Calculated properties

1. adsorbed GeCl4 on Si(111):H with every surface Si site bearing one H, non-dissociative adsorption, θ = 0.87 nm⁻²: r2SCAN+rVV10 shortest nonbonded distance from adsorbate Cl to surface H 3.12 Å, largest change in Ge-Cl bond length on adsorption 0.003 Å